Calculated properties

At the r2SCAN + T-matrix level, substitutional Au on the Mg site (Au<sub>Mg</sub>) in MgO (charge state +1, 2 unpaired electrons) (remark: not checked against measurements; the defect's scattering is probably a little low; a charged defect's resonance can depend on the cell's size; leaves out scattering by the defect's spin or reorientation) shows a lowest resonant phonon-scattering frequency (sharp or broad, from the scattering phase shifts) of 3.8 THz. At the r2SCAN + T-matrix level, substitutional Fe on the C site (Fe<sub>C</sub>) in 4H-SiC (4H polytype, quasi-cubic (k) C site, q = +1, 1 unpaired electron, Fe relaxed off-site into an interstitial-plus-vacancy-like configuration) (remark: not checked against measurements; the defect's scattering is probably a little low; a charged defect's resonance can depend on the cell's size; leaves out scattering by the defect's spin or reorientation) shows a lowest resonant phonon-scattering frequency (sharp or broad, from the scattering phase shifts) of 4.0 THz. At the HSE06 (partly with r2SCAN force constants) + T-matrix level, a vacant Ge lattice site in rutile GeO<sub>2</sub> (net charge -4 e) (remark: not checked against measurements; the defect's scattering is probably a little low; a charged defect's resonance can depend on the cell's size; the change in the bonds probably reaches beyond the atoms calculated; a lower structure may have been missed; this charge state may not be the stable one) shows a lowest resonant phonon-scattering frequency (sharp or broad, from the scattering phase shifts) of 4.6 THz. According to HSE06 (partly with r2SCAN force constants) + T-matrix, Sn on Zn's site in wurtzite ZnO (P63mc) (charge +2) (remark: not checked against measurements; the defect's scattering is probably a little low; a charged defect's resonance can depend on the cell's size; the change in the bonds probably reaches beyond the atoms calculated) has a lowest resonant phonon-scattering frequency (sharp or broad, from the scattering phase shifts) of 2.5 THz. At the HSE06 (partly with r2SCAN force constants) + T-matrix level, a vacant Zn lattice site in ZnSe (net charge -2 e) (remark: not checked against measurements; the defect's scattering is probably a little low; a charged defect's resonance can depend on the cell's size; a lower structure may have been missed; this charge state may not be the stable one) shows a lowest resonant phonon-scattering frequency (sharp or broad, from the scattering phase shifts) of 2.9 THz. According to r2SCAN + T-matrix, substitutional C on the O site (C<sub>O</sub>) in α-Al<sub>2</sub>O<sub>3</sub> (R-3c, No. 167) (net charge +4, off-centre C in the optimised geometry, akin to an interstitial with an adjacent vacancy) (remark: not checked against measurements; the defect's scattering is probably a little low; a charged defect's resonance can depend on the cell's size) has a lowest resonant phonon-scattering frequency (sharp or broad, from the scattering phase shifts) of 4.9 THz. According to r2SCAN + T-matrix, Nb on Si's site in zinc-blende GeSi (F-43m) (ordered model, charge -1, 2 unpaired electrons) (remark: not checked against measurements; leaves out scattering by the defect's spin or reorientation; the real, disordered material conducts heat much less well) has a lowest resonant phonon-scattering frequency (sharp or broad, from the scattering phase shifts) of 2.1 THz. At the HSE06 (partly with r2SCAN force constants) + T-matrix level, substitutional As on the Ga site (As<sub>Ga</sub>) in GaN (charge state q = 0) (remark: not checked against measurements) shows a lowest resonant phonon-scattering frequency (sharp or broad, from the scattering phase shifts) of 3.6 THz. According to PBEsol (partly with r2SCAN force constants) + T-matrix, F on Si's site in diamond cubic Si (Fd-3m) (neutral, 1 unpaired electron, F relaxed off the site, like an interstitial beside a vacancy) (remark: not checked against measurements; leaves out scattering by the defect's spin or reorientation; rough, as its spin state depends on the k-points; rough, as an atom is too loosely held to be harmonic) has a lowest resonant phonon-scattering frequency (sharp or broad, from the scattering phase shifts) of 1.7 THz. At the r2SCAN + T-matrix level, substitutional Nb on the Si site (Nb<sub>Si</sub>) in beta-Si<sub>3</sub>N<sub>4</sub> (net charge +1 e) (remark: not checked against measurements; the defect's scattering is probably a little low; a charged defect's resonance can depend on the cell's size; this method makes the pure crystal's conductivity far too high) shows a lowest resonant phonon-scattering frequency (sharp or broad, from the scattering phase shifts) of 4.5 THz. According to r2SCAN + T-matrix, Pb on In's site in ZnInGaO4 (R3m) (ordered model, charge +1) (remark: not checked against measurements; the defect's scattering is probably a little low; a charged defect's resonance can depend on the cell's size; the real, disordered material conducts heat much less well) has a lowest resonant phonon-scattering frequency (sharp or broad, from the scattering phase shifts) of 2.2 THz. According to PBEsol (partly with r2SCAN force constants) + T-matrix, substitutional Bi on the Ga site (Bi<sub>Ga</sub>) in GaAs (charge state q = 0) (remark: not checked against measurements; from a small supercell, whose images affect the defect strongly) has a lowest resonant phonon-scattering frequency (sharp or broad, from the scattering phase shifts) of 1.1 THz. According to HSE06 (partly with r2SCAN force constants) + T-matrix, substitutional Zr on the Hf site (Zr<sub>Hf</sub>) in m-HfO<sub>2</sub> (charge state q = 0) (remark: not checked against measurements; the host's anharmonic force constants fit less well than usual) has a lowest resonant phonon-scattering frequency (sharp or broad, from the scattering phase shifts) of 6.4 THz. According to r2SCAN + T-matrix, interstitial Al (Al<sub>i</sub>) in Ge (net charge +1 e) (remark: not checked against measurements) has a lowest resonant phonon-scattering frequency (sharp or broad, from the scattering phase shifts) of 4.2 THz. At the HSE06 (partly with r2SCAN force constants) + T-matrix level, Ge on Al's site in wurtzite AlN (P63mc) (charge -1) (remark: not checked against measurements; the defect's scattering is probably a little low; a charged defect's resonance can depend on the cell's size) shows a lowest resonant phonon-scattering frequency (sharp or broad, from the scattering phase shifts) of 2.7 THz. At the PBEsol (partly with r2SCAN force constants) + T-matrix level, interstitial P (P<sub>i</sub>) in β-Ga<sub>2</sub>O<sub>3</sub> (net charge +5 e) (remark: not checked against measurements; the defect's scattering is probably a little low; a charged defect's resonance can depend on the cell's size; rough, as a distortion around the defect is nearly unstable) shows a lowest resonant phonon-scattering frequency (sharp or broad, from the scattering phase shifts) of 0.86 THz. According to PBEsol (partly with r2SCAN force constants) + T-matrix, substitutional vanadium on the In site in c-In<sub>2</sub>O<sub>3</sub> (In site with C2 symmetry, charge state +2) (remark: not checked against measurements; the defect's scattering is probably a little low; a charged defect's resonance can depend on the cell's size) has a lowest resonant phonon-scattering frequency (sharp or broad, from the scattering phase shifts) of 3.8 THz. At the r2SCAN + T-matrix level, Cl on As's site in zinc-blende AlAs (F-43m) (charge +2) (remark: not checked against measurements; the defect's scattering is probably a little low; a charged defect's resonance can depend on the cell's size; rough, as an atom is too loosely held to be harmonic) shows a lowest resonant phonon-scattering frequency (sharp or broad, from the scattering phase shifts) of 0.21 THz. At the PBEsol (partly with r2SCAN force constants) + T-matrix level, interstitial N (N<sub>i</sub>) in cubic C (Fd-3m, No. 227) (neutral charge state with 1 unpaired electron) (remark: not checked against measurements; leaves out scattering by the defect's spin or reorientation; from a small supercell, whose images affect the defect strongly) shows a lowest resonant phonon-scattering frequency (sharp or broad, from the scattering phase shifts) of 10 THz. According to r2SCAN + T-matrix, interstitial Au (Au<sub>i</sub>) in InP (net charge +1 e) (remark: not checked against measurements; the defect's scattering is probably a little low; a charged defect's resonance can depend on the cell's size) has a lowest resonant phonon-scattering frequency (sharp or broad, from the scattering phase shifts) of 1.0 THz. At the r2SCAN + T-matrix level, interstitial Fe (Fe<sub>i</sub>) in c-BN (-1 charge state with 1 unpaired e⁻) (remark: not checked against measurements; the defect's scattering is probably a little low; a charged defect's resonance can depend on the cell's size; leaves out scattering by the defect's spin or reorientation) shows a lowest resonant phonon-scattering frequency (sharp or broad, from the scattering phase shifts) of 4.0 THz. At the r2SCAN + T-matrix level, interstitial O (O<sub>i</sub>) in AlSb (charge state q = 0) (remark: not checked against measurements; rough, as an atom is too loosely held to be harmonic) shows a lowest resonant phonon-scattering frequency (sharp or broad, from the scattering phase shifts) of 0.76 THz.